Simulation summary

Within PBE0-D3(BJ), the gas-phase reaction Ta(SiMe3)Cl4 → TaCl4 + SiMe3 is found to have a length of the Ta-Si bond to the dissociating ligand before dissociation of 2.668 Å, an overall Wiberg-Mayer bond order between the leaving ligand and the rest of the complex of 0.82, a relaxed force constant of the breaking bond of 124 N/m, a q_Bader(leaving ligand) in the reactant of 0.15 e and an electronic dissociation energy to unrelaxed fragments of 251 kJ mol⁻¹.
the gas-phase reaction Ta(SiH3)Cl4 → TaCl4 + SiH3 was studied in PBE0-D3(BJ), where its length of the Ta-Si bond to the dissociating ligand before dissociation equals 2.635 Å, its overall Wiberg-Mayer bond order between the leaving ligand and the rest of the complex equals 0.89, its relaxed force constant of the breaking bond equals 134 N/m, its q_Bader(leaving ligand) in the reactant equals 0.00 e and its electronic dissociation energy to unrelaxed fragments equals 230 kJ mol⁻¹.